Computed values

We ran r²SCAN molecular dynamics on one impact of a neutral 50 eV Ar atom on bare Si(100), with buckled dimers (p(2×2)) (incident at 75° from the normal, on a line that passes 0.90 Å from Si at the top and 1.96 Å from Si 0.7 Å below the top, slab at 0 K, depths below the host's highest atom, negative above it) (remark: one trajectory, not a mean) and found that its depth coordinate of the projectile at time 0.8 fs is -3.21 Å, its depth coordinate of the projectile at time 5 fs is -3.04 Å, its depth coordinate of the projectile at time 9.2 fs is -2.87 Å, its depth coordinate of the projectile at time 13.4 fs is -2.71 Å, its depth coordinate of the projectile at time 17.6 fs is -2.55 Å and its depth coordinate of the projectile at time 21.8 fs is -2.40 Å.